Relaxed structures from a DFT study of C on N's site at the perfect basal screw dislocation in AlN (P63mc)

They can include metastable forms and reference structures, such as a clean host or a free molecule. Learned potentials proposed many of the starting structures, and made any amorphous part.

The host after the guest has left (288 Al and 288 N atoms), relaxed in r2SCAN:
576
Lattice="16.2484 -14.9327 1.5532 16.1962 14.9327 -1.5536 0 0 12.4276" pbc="T T T"
N 22.73 7.177 -0.682
Al 10.14 7.732 -0.58
Al 20.938 7.774 -0.496
N 20.938 9.671 -0.466
N 20.936 4.718 -0.402
Al 11.95 5.269 -0.383
N 11.938 7.162 -0.432
N 17.329 7.179 -0.377
Al 15.533 7.765 -0.363
N 15.532 9.66 -0.36
Al 11.935 10.233 -0.437
Al 17.324 10.256 -0.36
Al 20.905 2.827 -0.29
N 15.545 4.685 -0.286
Al 17.335 5.283 -0.306
N 17.319 12.151 -0.289
Al 15.525 12.738 -0.261
N 11.933 2.186 -0.163
N 17.33 2.194 -0.137
Al 15.539 2.788 -0.139
N 15.57 -0.299 0.117
Al 17.358 0.295 0.093
N 20.978 -0.38 0.193
Al 11.964 0.286 0.156
N 3.77 2.197 0.185
Al 29.051 2.791 0.179
N 17.357 -2.789 0.298
Al 15.565 -2.197 0.267
N 10.204 -0.309 0.347
Al 22.856 -0.238 0.271
N 25.415 2.209 0.349
N 11.967 -2.795 0.353
Al 20.93 -2.278 0.412
Al 10.179 -2.194 0.496
Al 7.443 2.782 0.522
N 10.167 -5.261 0.615
N 7.441 4.676 0.59
Al 25.449 5.276 0.585
Al 22.754 -4.739 0.676
N 22.725 -2.853 0.709
Al 23.645 7.767 0.848
Al 6.536 -4.67 0.918
N 23.658 4.694 0.933
N 26.397 -5.313 0.962
N 6.521 -2.771 0.954
Al 23.676 2.792 0.967
Al 9.23 5.254 0.964
N 9.221 7.149 0.958
Al 26.397 -2.205 1.078
N 20.025 7.19 1.074
Al 12.84 7.755 1.129
N 12.842 9.648 1.121
Al 20.025 10.255 1.105
N 28.185 -2.806 1.213
Al 4.729 -2.2 1.168
N 26.416 -0.312 1.238
N 9.18 2.182 1.238
N 12.854 4.679 1.197
Al 20.028 5.298 1.155
N 14.636 7.171 1.192
Al 18.229 7.772 1.167
N 18.229 9.667 1.183
Al 14.632 10.246 1.196
Al 6.479 0.321 1.304
N 20.024 2.185 1.316
N 18.241 4.692 1.253
Al 14.644 5.276 1.253
N 14.631 12.142 1.278
Al 18.222 12.739 1.273
N 4.717 -0.303 1.373
N 31.769 -0.297 1.437
Al 28.171 0.29 1.412
N 14.635 2.192 1.432
Al 12.846 2.786 1.375
Al 18.234 2.791 1.388
Al 1.112 0.298 1.461
N 14.642 -12.739 1.67
Al 18.237 -12.14 1.699
N 12.881 -0.303 1.724
N 18.273 -0.299 1.671
Al 14.661 0.292 1.651
Al 20.072 0.29 1.672
N 28.149 2.192 1.723
N 18.254 -10.242 1.843
Al 14.661 -9.654 1.85
N 14.664 -2.789 1.836
Al 18.255 -2.199 1.847
Al 4.681 2.8 1.781
N 12.868 -10.245 1.908
Al 20.046 -9.651 1.935
N 14.658 -7.758 1.915
Al 18.251 -7.173 1.937
N 18.252 -5.28 1.93
Al 14.662 -4.684 1.916
Al 12.872 -2.198 1.879
Al 9.224 0.27 1.893
N 6.436 2.172 1.941
Al 26.374 2.8 1.895
N 20.046 -7.759 2.03
Al 12.865 -7.166 1.981
N 12.869 -5.273 1.994
Al 20.048 -4.705 2.019
N 20.033 -2.813 1.973
N 9.239 -2.774 2.094
N 23.749 -0.384 2.057
N 26.376 4.69 2.099
Al 6.506 5.258 2.136
N 9.244 -7.754 2.154
N 23.687 -5.299 2.247
Al 9.249 -4.674 2.182
Al 23.676 -7.197 2.26
Al 23.699 -2.268 2.26
N 7.456 -5.261 2.446
N 22.728 7.18 2.427
Al 25.486 -4.717 2.496
Al 7.455 -2.188 2.496
Al 22.731 5.281 2.494
Al 10.137 7.744 2.527
N 25.483 -2.821 2.594
N 22.677 2.164 2.649
N 10.161 4.672 2.562
Al 20.934 7.774 2.61
N 20.937 9.671 2.64
N 3.817 -2.782 2.721
N 7.503 -0.295 2.709
N 20.936 4.703 2.705
Al 11.948 5.272 2.724
N 11.935 7.166 2.676
N 17.329 7.179 2.728
Al 15.534 7.765 2.744
N 15.533 9.66 2.748
Al 11.937 10.232 2.669
Al 17.326 10.254 2.747
Al 29.087 -2.203 2.791
Al 25.456 0.252 2.801
Al 10.156 2.788 2.781
Al 20.92 2.803 2.835
N 15.544 4.686 2.821
Al 17.334 5.283 2.799
N 17.32 12.15 2.819
Al 15.527 12.737 2.848
N 29.093 -0.306 2.945
N 11.933 2.186 2.943
N 2.019 -0.296 2.989
Al 3.803 0.307 2.975
Al 30.87 0.294 3.012
N 17.329 2.196 2.967
Al 15.538 2.788 2.966
N 17.337 -12.737 3.228
Al 15.549 -12.144 3.239
N 15.569 -0.297 3.221
Al 17.357 0.298 3.193
N 20.956 -0.316 3.296
Al 11.964 0.286 3.262
N 3.771 2.196 3.292
Al 29.061 2.794 3.285
N 15.561 -10.246 3.387
Al 17.353 -9.653 3.404
N 17.353 -2.786 3.407
Al 15.563 -2.195 3.374
Al 22.705 0.324 3.38
N 25.405 2.176 3.433
N 20.956 -10.235 3.488
Al 11.967 -9.648 3.489
N 11.956 -7.751 3.541
N 17.352 -7.758 3.483
Al 15.559 -7.167 3.469
N 15.562 -5.273 3.471
Al 17.356 -4.683 3.473
N 11.966 -2.796 3.46
Al 20.963 -2.217 3.516
N 10.204 -0.308 3.453
Al 20.96 -7.18 3.602
N 20.966 -5.284 3.587
Al 11.963 -4.687 3.553
Al 10.179 -2.192 3.602
Al 7.444 2.782 3.63
Al 10.159 -7.163 3.692
N 10.165 -5.265 3.719
N 7.442 4.676 3.697
Al 25.45 5.287 3.689
N 22.754 -7.776 3.786
Al 22.761 -4.703 3.775
N 22.746 -2.808 3.779
Al 6.535 -4.668 4.024
N 23.662 4.694 4.034
Al 23.644 7.776 3.954
N 26.392 -5.293 4.067
N 6.521 -2.77 4.06
Al 23.669 2.801 4.077
Al 9.229 5.26 4.069
N 9.218 7.158 4.063
Al 26.404 -2.212 4.189
N 20.023 7.188 4.178
Al 12.838 7.758 4.237
N 12.84 9.651 4.23
Al 20.023 10.257 4.211
N 28.189 -2.808 4.319
Al 4.729 -2.199 4.275
N 26.427 -0.323 4.338
N 9.18 2.181 4.346
N 12.852 4.682 4.304
Al 20.023 5.295 4.259
N 14.634 7.173 4.299
Al 18.227 7.772 4.274
N 18.229 9.667 4.291
Al 14.63 10.248 4.303
Al 6.479 0.321 4.411
N 20.003 2.2 4.438
N 18.233 4.697 4.361
Al 14.642 5.277 4.359
N 14.628 12.143 4.386
Al 18.221 12.74 4.381
N 4.717 -0.303 4.48
N 31.774 -0.297 4.549
Al 28.182 0.288 4.514
N 14.633 2.193 4.537
Al 12.844 2.787 4.482
Al 18.221 2.799 4.497
Al 1.115 0.299 4.569
N 14.651 -12.738 4.778
Al 18.239 -12.139 4.805
N 12.88 -0.303 4.83
N 18.255 -0.297 4.779
Al 14.659 0.293 4.755
Al 20.034 0.31 4.787
N 28.149 2.192 4.824
N 18.256 -10.241 4.949
N 14.663 -2.788 4.943
Al 4.681 2.801 4.888
N 12.873 -10.243 5.015
Al 14.664 -9.652 4.956
Al 20.048 -9.647 5.042
N 14.658 -7.756 5.022
Al 18.255 -7.167 5.044
N 18.26 -5.271 5.035
Al 14.662 -4.683 5.022
Al 12.871 -2.198 4.985
Al 18.259 -2.197 4.951
Al 9.224 0.27 5
N 6.436 2.171 5.048
Al 26.373 2.804 4.984
N 20.049 -7.755 5.138
Al 12.865 -7.164 5.086
N 12.869 -5.272 5.1
Al 20.057 -4.685 5.122
N 20.049 -2.787 5.07
N 23.735 -0.305 5.116
N 9.239 -2.772 5.199
N 26.378 4.694 5.195
Al 6.506 5.261 5.24
N 9.242 -7.748 5.261
N 23.681 -5.28 5.35
Al 9.25 -4.671 5.287
Al 23.684 -2.197 5.33
Al 23.673 -7.182 5.366
N 22.727 7.19 5.529
N 7.456 -5.256 5.551
Al 25.475 -4.693 5.601
Al 7.455 -2.187 5.602
Al 22.728 5.293 5.595
Al 10.134 7.753 5.631
N 25.465 -2.794 5.696
N 10.16 4.673 5.667
Al 20.932 7.778 5.714
N 20.936 9.674 5.746
N 3.817 -2.781 5.828
N 7.504 -0.295 5.816
N 22.659 2.187 5.753
N 20.932 4.717 5.813
Al 11.947 5.275 5.831
N 11.931 7.17 5.783
N 17.326 7.183 5.836
Al 11.931 10.24 5.775
Al 29.083 -2.201 5.899
Al 25.449 0.282 5.881
Al 10.156 2.788 5.888
Al 20.905 2.82 5.948
N 15.54 4.688 5.928
Al 17.328 5.288 5.906
Al 15.531 7.768 5.851
N 15.531 9.663 5.856
Al 17.323 10.256 5.854
N 17.316 12.152 5.926
N 11.933 2.186 6.05
Al 15.522 12.74 5.956
N 2.018 -0.295 6.099
N 29.088 -0.303 6.055
Al 3.802 0.307 6.084
Al 30.867 0.296 6.12
N 17.318 2.199 6.075
Al 15.531 2.791 6.073
N 17.341 -12.736 6.335
Al 15.554 -12.142 6.347
N 15.561 -0.298 6.328
Al 17.343 0.3 6.301
N 20.945 -0.293 6.399
Al 11.964 0.286 6.369
N 3.771 2.197 6.399
Al 29.063 2.797 6.387
N 15.564 -10.244 6.494
Al 17.355 -9.65 6.51
N 17.356 -2.785 6.511
Al 15.564 -2.195 6.48
Al 22.695 0.353 6.478
N 25.401 2.2 6.52
N 20.957 -10.235 6.594
Al 11.97 -9.643 6.592
N 17.354 -7.755 6.588
N 11.956 -7.748 6.646
Al 15.561 -7.165 6.575
N 15.564 -5.271 6.577
Al 17.358 -4.681 6.579
N 11.967 -2.793 6.567
Al 20.963 -2.195 6.624
N 10.204 -0.307 6.56
Al 20.963 -7.169 6.707
N 20.971 -5.269 6.691
Al 11.964 -4.684 6.659
Al 10.18 -2.192 6.709
Al 7.444 2.782 6.736
Al 10.162 -7.154 6.796
N 10.167 -5.259 6.824
N 7.441 4.676 6.803
Al 25.455 5.304 6.786
N 22.753 -7.773 6.889
Al 22.765 -4.671 6.877
N 22.755 -2.763 6.876
Al 6.534 -4.665 7.131
N 23.669 4.725 7.123
Al 23.645 7.783 7.059
N 26.385 -5.282 7.168
N 6.52 -2.768 7.167
Al 23.661 2.841 7.158
Al 9.227 5.259 7.173
N 9.216 7.156 7.165
Al 26.388 -2.194 7.293
N 20.019 7.201 7.283
Al 12.837 7.762 7.343
N 12.836 9.656 7.335
Al 20.023 10.258 7.318
N 28.176 -2.799 7.423
Al 4.729 -2.198 7.382
N 26.401 -0.303 7.439
N 12.852 4.681 7.41
Al 20.016 5.312 7.363
N 14.633 7.175 7.406
Al 18.224 7.777 7.381
N 18.226 9.671 7.398
Al 14.627 10.252 7.41
Al 6.48 0.321 7.518
N 9.18 2.182 7.452
N 19.987 2.214 7.547
N 18.229 4.703 7.466
Al 14.641 5.279 7.468
N 14.618 12.149 7.493
Al 18.22 12.74 7.487
N 4.717 -0.302 7.587
Al 28.164 0.296 7.617
N 14.633 2.193 7.647
Al 12.844 2.787 7.59
Al 18.21 2.805 7.603
N 31.763 -0.295 7.661
Al 1.108 0.299 7.679
N 14.651 -12.737 7.882
Al 18.238 -12.139 7.914
N 12.88 -0.302 7.939
N 18.243 -0.297 7.881
Al 14.659 0.293 7.866
Al 20.012 0.321 7.89
N 28.15 2.199 7.922
N 14.664 -2.787 8.049
Al 4.68 2.801 7.995
N 12.875 -10.24 8.117
N 18.255 -10.24 8.056
Al 14.666 -9.651 8.062
Al 20.047 -9.647 8.146
N 14.66 -7.755 8.127
Al 18.256 -7.166 8.15
N 18.261 -5.27 8.142
Al 14.663 -4.682 8.129
Al 12.872 -2.197 8.093
Al 18.26 -2.197 8.057
Al 9.225 0.269 8.107
Al 26.384 2.831 8.068
N 20.049 -7.754 8.24
Al 12.867 -7.161 8.192
N 12.87 -5.27 8.205
Al 20.058 -4.682 8.226
N 20.053 -2.785 8.175
N 6.435 2.172 8.155
N 9.24 -2.771 8.306
N 23.706 -0.262 8.288
N 26.387 4.717 8.288
Al 6.506 5.26 8.345
N 9.246 -7.734 8.363
N 23.679 -5.278 8.449
Al 9.251 -4.669 8.393
Al 23.672 -7.18 8.467
Al 23.674 -2.16 8.457
N 22.726 7.202 8.631
N 7.456 -5.25 8.657
Al 25.47 -4.686 8.704
Al 7.455 -2.188 8.71
Al 22.733 5.306 8.692
Al 10.137 7.742 8.73
N 25.455 -2.784 8.802
N 22.65 2.295 8.786
N 10.16 4.674 8.773
Al 20.932 7.78 8.822
N 3.816 -2.78 8.935
N 7.503 -0.295 8.924
N 20.924 4.75 8.918
Al 11.948 5.272 8.938
N 11.934 7.166 8.888
N 17.328 7.184 8.945
N 20.935 9.676 8.853
Al 11.927 10.244 8.88
Al 29.071 -2.195 9.005
Al 25.424 0.325 8.982
Al 10.156 2.789 8.994
Al 20.894 2.867 9.036
N 15.543 4.688 9.036
Al 17.331 5.289 9.016
Al 15.532 7.768 8.958
N 15.53 9.664 8.961
Al 17.323 10.258 8.961
N 17.316 12.153 9.032
Al 15.521 12.74 9.061
N 2.018 -0.295 9.204
N 29.052 -0.296 9.171
Al 3.801 0.307 9.19
Al 30.846 0.295 9.232
N 11.933 2.186 9.157
N 17.323 2.197 9.187
Al 15.534 2.79 9.184
N 17.336 -12.736 9.443
N 15.567 -0.297 9.439
Al 17.352 0.298 9.415
Al 15.548 -12.144 9.456
N 20.924 -0.294 9.479
Al 11.964 0.286 9.477
Al 22.598 0.527 9.536
N 3.77 2.197 9.506
Al 29.048 2.79 9.499
N 15.561 -10.246 9.602
Al 17.353 -9.652 9.617
N 17.355 -2.786 9.617
Al 15.564 -2.195 9.587
N 25.436 2.239 9.593
N 20.956 -10.234 9.7
Al 11.977 -9.637 9.696
N 17.352 -7.757 9.693
Al 15.559 -7.167 9.683
N 15.562 -5.272 9.684
Al 17.356 -4.683 9.685
N 11.968 -2.793 9.674
Al 20.974 -2.192 9.728
N 10.204 -0.308 9.668
N 11.962 -7.743 9.752
Al 20.961 -7.178 9.811
N 20.969 -5.281 9.794
Al 11.966 -4.684 9.767
Al 10.18 -2.193 9.817
Al 7.443 2.782 9.842
Al 10.166 -7.15 9.902
N 10.168 -5.256 9.931
N 7.441 4.677 9.91
Al 25.469 5.31 9.889
N 22.754 -7.774 9.993
Al 22.762 -4.689 9.978
N 22.761 -2.785 9.99
Al 6.535 -4.668 10.24
Al 23.714 2.864 10.202
N 23.691 4.758 10.206
Al 23.648 7.77 10.168
N 26.389 -5.298 10.262
N 6.521 -2.77 10.274
Al 9.228 5.259 10.281
N 9.219 7.158 10.273
Al 26.368 -2.199 10.405
N 20.022 7.203 10.397
Al 12.838 7.759 10.448
N 12.836 9.654 10.438
Al 20.024 10.256 10.427
N 28.166 -2.789 10.529
Al 4.729 -2.199 10.489
N 12.854 4.679 10.517
Al 20.022 5.315 10.479
N 14.634 7.174 10.513
Al 18.226 7.778 10.49
N 18.227 9.671 10.504
Al 14.628 10.249 10.516
N 26.301 -0.294 10.575
Al 6.479 0.321 10.624
N 9.18 2.182 10.559
N 20.015 2.189 10.648
N 18.239 4.695 10.574
Al 14.643 5.278 10.575
N 14.623 12.145 10.598
Al 18.221 12.739 10.593
N 4.717 -0.303 10.694
Al 28.117 0.288 10.742
Al 12.845 2.786 10.696
Al 18.227 2.793 10.712
N 31.764 -0.296 10.761
Al 1.108 0.299 10.783
N 14.634 2.192 10.755
N 14.64 -12.738 10.991
Al 18.236 -12.14 11.02
N 12.881 -0.303 11.046
N 18.267 -0.301 10.998
Al 14.661 0.292 10.974
Al 20.058 0.291 11.016
N 28.133 2.189 11.041
Al 4.68 2.801 11.102
N 12.868 -10.244 11.228
N 18.253 -10.242 11.163
Al 14.661 -9.654 11.171
N 14.658 -7.757 11.235
N 18.254 -5.278 11.247
Al 14.663 -4.683 11.236
N 14.665 -2.788 11.157
Al 12.872 -2.198 11.2
Al 18.259 -2.202 11.162
Al 9.224 0.269 11.214
Al 26.363 2.807 11.199
Al 20.046 -9.65 11.253
N 20.046 -7.759 11.345
Al 12.866 -7.163 11.302
Al 18.251 -7.172 11.256
N 12.869 -5.271 11.314
Al 20.05 -4.704 11.324
N 20.043 -2.81 11.266
N 6.435 2.172 11.261
N 9.239 -2.774 11.414
N 23.243 1.008 11.365
N 26.373 4.696 11.409
N 9.255 -7.729 11.47
Al 9.251 -4.675 11.503
Al 6.506 5.259 11.454
Al 23.671 -7.19 11.572
N 23.679 -5.287 11.559
Al 23.731 -2.315 11.604
N 7.456 -5.258 11.767
Al 25.493 -4.742 11.817
Al 7.455 -2.189 11.817
N 22.731 2.448 11.811
Al 22.746 5.268 11.798
N 25.509 -2.869 11.92
N 10.161 4.673 11.881
N 3.817 -2.781 12.042
N 7.503 -0.295 12.03
Al 29.076 -2.2 12.111
Al 10.156 2.788 12.101
Al 25.36 0.312 12.17
N 2.018 -0.295 12.309
N 29.07 -0.303 12.261
Al 3.802 0.307 12.296
Al 30.855 0.293 12.33
N 17.335 -12.737 12.549
Al 15.546 -12.145 12.561
N 15.559 -10.247 12.709
Al 17.352 -9.654 12.724
N 20.956 -10.234 12.807
Al 11.967 -9.646 12.809
N 17.351 -7.76 12.801
Al 15.558 -7.168 12.79
N 15.562 -5.273 12.791
Al 17.356 -4.686 12.793
N 11.958 -7.75 12.862
Al 20.953 -7.187 12.919
N 20.954 -5.292 12.904
Al 11.964 -4.686 12.875
Al 10.163 -7.158 13.016
N 22.753 -7.773 13.103
